NbCrN2 (P4/mmm, tetragonal) (ferromagnetic order) was studied in PBEsol, where its unit-cell edge length a equals 3.026 Å, its c equals 4.217 Å, its density equals 7.435 g/cm^3 and its ⟨dNN⟩ equals 2.109 Å.

Si2C3 (R3m) (at 3 GPa) was studied in r2SCAN+rVV10, where its unit-cell edge length a equals 2.780 Å, its c equals 41.66 Å, its density equals 3.294 g/cm^3, its ⟨dNN⟩ equals 1.733 Å, its minimum distance from Si to its nearest neighbors equals 1.766 Å and its largest Si–ligand distance in the first coordination shell equals 2.369 Å.

Co4SmB (P6/mmm, hexagonal) was studied in PBE, where its unit-cell edge length a equals 5.065 Å and its c equals 6.820 Å. Experimentally, it has a = 5.09, c = 6.89 Å.

CuW3Ti2 (C2, monoclinic) (6 GPa) was studied in PBEsol, where its unit-cell edge length a equals 5.092 Å, its cell parameter along the b axis equals 7.990 Å, its c equals 4.941 Å, its density equals 13.22 g/cm^3, its ⟨dNN⟩ equals 2.606 Å and its minimum distance from W to its nearest neighbors equals 2.598 Å.

Within PBEsol, Co2RhRu (P3m1, trigonal) (biaxially strained by -0.75% in the (0001) plane) is found to have a unit-cell edge length a of 2.598 Å, a c of 8.212 Å, a density of 11.13 g/cm^3, a ⟨dNN⟩ of 2.484 Å, a minimum distance from Co to its nearest neighbors of 2.422 Å and a largest Co–ligand distance in the first coordination shell of 2.598 Å.

Within rev-vdW-DF2, CrBC (R-3m, rhombohedral) is found to have a unit-cell edge length a of 2.645 Å, a c of 22.84 Å, a density of 5.387 g/cm^3 and a ⟨dNN⟩ of 1.782 Å.

NbLiNaO2 (P3m1, trigonal) (7.5 GPa) was studied in PBE, where its unit-cell edge length a equals 2.880 Å, its c equals 8.129 Å, its density equals 4.404 g/cm^3, its ⟨dNN⟩ equals 2.083 Å, its minimum distance from O to its nearest neighbors equals 1.916 Å and its largest O–ligand distance in the first coordination shell equals 2.263 Å.

Within PBEsol, cubic perovskite AlYO3 (Pm-3m, cubic) is found to have a unit-cell edge length a of 3.677 Å, a density of 5.476 g/cm^3 and a ⟨dNN⟩ of 1.991 Å. In experiments on AlYO3 (Pnma), the density is 5.37 g/cm³ (298 K, Ce-activated).